Simulation summary

Q: What does r²SCAN give for an O atom (bonded to 1 Ga and 3 Zn; 3.45 Å from the defect) at an O vacancy holding two H (charge +2; as one H on metal and a hydroxyl; the missing O was bonded to 2 In and 1 Zn; nearest metals In at 2.1 Å, Zn at 2.1 Å, In at 2.2 Å, Ga at 2.9 Å and Zn at 3.4 Å) in amorphous InGaZnO4 (cooled at 3 K/ps) (remark: such values missed their lab check; a learned potential made the glass)?
A: The ¹⁷O quadrupole coupling C_Q (eQV_zz/h) is 3.65 MHz and the asymmetry parameter of the nuclear quadrupole interaction is 0.17.